Q: What does r2SCAN+rVV10 give for MoSe₄Te₂W₂ in P3m1, #156?
A: The electron mass (in the ab plane) is 0.50 m_e.

Task: estimate the r2SCAN+rVV10 result for C₂H₃ClCu₂N₄S in C2/c, #15.
Answer: electron mass (along b) 10 m_e, electron mass (at 5° from [101]) 14 m_e and electron mass (at 19° from [10−1]) 25 m_e

Q: What does r2SCAN+rVV10 give for C₁₃H₉BF₂N₂S in Cc, #9?
A: The electron mass (along b) is 3.1 m_e, the electron mass (at 6° from c) is 3.2 m_e and the electron mass (at 6° from the normal to the bc plane) is 10 m_e.

Q: What does r2SCAN+rVV10 give for Ag₂CdCl₆Pb in R3̄, #148?
A: The electron mass (in the ab plane) is 0.56 m_e and the electron mass (along c) is 0.83 m_e.

Task: estimate the r²SCAN result for KLiGa2H8 in R-3.
Answer: electron mass (in the ab plane) 0.55 m_e and electron mass (along c) 1.2 m_e

Q: What does r2SCAN+U give for V4OF11 in P1?
A: The electron mass (at 10° from [1−10]) is 15 m_e and the electron mass (at 7° from [110]) is 49 m_e.

Q: What does r²SCAN give for F₆NaSiTl in P312, #149?
A: The electron mass (in the ab plane) is 0.89 m_e and the electron mass (along c) is 1.4 m_e.

Q: What does r²SCAN give for F₅Rb₂Sc in C2/m, #12?
A: The electron mass (along b) is 2.1 m_e.

Task: estimate the r²SCAN result for K6Ge2O7 in P21/c.
Answer: electron mass (at 19° from [101]) 0.45 m_e and electron mass (across that direction) 0.47 m_e

Task: estimate the r2SCAN+rVV10 result for C₁₁H₁₇ClO₃Pd in P1̄, #2.
Answer: electron mass (at 11° from c) 3.1 m_e and electron mass (at 12° from a) 9.4 m_e

Q: What does r2SCAN+rVV10 give for AsSe₂ in P2₁, #4?
A: The electron mass (along b) is 0.19 m_e, the electron mass (at 13° from the normal to the bc plane) is 1.4 m_e and the electron mass (at 13° from c) is 1.8 m_e.

Task: estimate the r²SCAN result for F₄HNa₅ in R3̄m, #166.
Answer: electron mass (in the ab plane) 0.61 m_e and electron mass (along c) 0.50 m_e